DFT results

Ba1 Mn2 O9 P2 (space group #5), temperature: 300 by Boltzmann equation in the hybrid HSE06 => HSE06-BTE average phonon linewidth normalized by frequency at room temperature 2.08 %, wave-like tunneling fraction of κL at room temperature from the Boltzmann transport equation with HSE06 8.93 %
Ag2CuSbSe4 (space group I-4), temperature: 300 by Boltzmann equation in the hybrid HSE06 => HSE06-BTE average phonon linewidth normalized by frequency at room temperature 8.60 %